Simulation summary

- TiWSiGe3 in C2, monoclinic: hybrid DFT (HSE06) (remark: doubtful: it includes the strain energy of another functional's geometry) heat of formation -0.20 eV per atom
- InNi2 in Fd-3m, cubic: DFT-PBEsol heat of formation -0.05 eV per atom
- LaAsO4 in I41/a, tetragonal: MACE-MPA-0+D3(BJ) (machine-learned potential) heat of formation -2.62 eV per atom [lab value: LaAsO4 (P21/c): formation enthalpy = -1556.9 kJ/mol, or -2.6894 eV/atom (298 K)]
- GaZnNb4C2 in P-6m2, hexagonal: DFT (r2SCAN) heat of formation -0.55 eV per atom
- VHf2WC4 in Pmmm: rSCAN (remark: doubtful: it includes the strain energy of another functional's geometry) heat of formation -0.61 eV per atom
- Cs2Sb2STe3 in P1, triclinic: MACE-MPA-0 (machine-learned potential) heat of formation -0.61 eV per atom
- SrIr2O6 in P-31m: BLYP (remark: doubtful: it includes the strain energy of another functional's geometry) heat of formation -1.37 eV per atom
- K3RbZnAs2 in R3m: DFT (r2SCAN) heat of formation -0.58 eV per atom
- NiLiBr4 in I-4, tetragonal: PET-OMat-S (machine-learned potential) heat of formation -0.78 eV per atom
- Pt3HfS8 in P-3m1, trigonal: r²SCAN+rVV10 heat of formation -0.86 eV per atom
- AlAg4 in Cmmm, orthorhombic: r²SCAN+D4+SOC heat of formation 0.08 eV per atom
- CuPt4 in I4/mmm, tetragonal: DFT-PBEsol heat of formation -0.05 eV per atom
- Pt5Zn in Cmmm: MACE-MPA-0 (machine-learned potential) heat of formation -0.23 eV per atom
- Cu2Sc2S3Te in C2: DFT-PBEsol heat of formation -1.13 eV per atom
- BiOI in C2/m, monoclinic: r²SCAN+D4 (remark: doubtful: it includes the strain energy of another functional's geometry) heat of formation -1.10 eV per atom
- InTi8 in I4/mmm, tetragonal: PET-OMat-S (machine-learned potential) heat of formation -0.05 eV per atom